Calculated properties

FeMnKF6 (C2/c, No. 15) | r2SCAN meta-GGA | total magnetic moment per atom: 0.00 Bohr magnetons per atom
Cr3KO8 (C2/m, No. 12), FM spin arrangement | DFT (PBE) | total magnetic moment per atom: 0.25 Bohr magnetons per atom